Calculated properties

According to DFT (LDA), the (100) surface of tetragonal Cd$_5$Se$_3$Te$_2$ [I-4m2] (slab thickness = 8.8 Å) has an electron affinity of 4.40 eV. At the HISS level, the (001) surface of cubic CoAsTe [P2$_1$3] (slab thickness = 8.9 Å) shows an electron affinity of 4.37 eV. According to r2SCAN+rVV10, the (11-20) surface of rhombohedral MnSc$_2$MgO$_6$ [R-3] (slab thickness = 7.9 Å) has an electron affinity of 4.37 eV. At the HISS level, As substituting for O (next to 2 Ge and 1 Pd) in a sheet of Pd2GeO6 (1 in 30) (remark: doubtful) shows an electron affinity of 6.05 eV. According to vdW-DF3-opt2, the (001) surface of orthorhombic Cu$_2$LiKBr$_4$ [I222] (slab thickness = 12.5 Å) has an electron affinity of 3.49 eV. At the r2SCAN+D3(BJ) level, the (001) surface of monoclinic ZnNaKSe$_2$ [C2/c] (slab thickness = 8.1 Å) shows an electron affinity of 2.33 eV. According to hybrid DFT (HSE06), the (010) surface of monoclinic PbLi$_2$GeS$_3$Se [Cm] (slab thickness = 18.4 Å) has an electron affinity of 2.82 eV. According to HSEsol, a slab model of the (110) surface of ScNaCs$_2$H$_6$ (~9 Å thick, outermost H replaced by Br) has an electron affinity of 3.19 eV.